Simulation summary

We ran DFT (LDA) on a Br-for-Te substitution (next to 3 Sc) in GeSb2Sc2Te7 in P-3m1, No. 164 (1 of 21 replaced) (remark: doubtful) and found that its total spin magnetic moment of the cell is 0.000 μ_B and its maximum local spin moment is 0.000 μ_B.
We ran DFT-PBEsol on Mo substituting for Ge in A15 V3Ge in Pm-3n (1 in 8) and found that its DOS within ~0.4 eV of EF is 1.134 states/eV per atom.
When the (10-10) surface of ScHfP2 in R-3m (6.4 Å film) is calculated with r2SCAN+SOC, the work function Φ is 4.06 eV.
When Bi substituting for Sb (site 2 of 3) in GeSb3Se6 in P1 (1 in 9) is calculated with MACE-MPA-0 (machine-learned potential) (remark: doubtful: it includes the strain energy of another functional's geometry), the substitutional energy is 0.05 eV.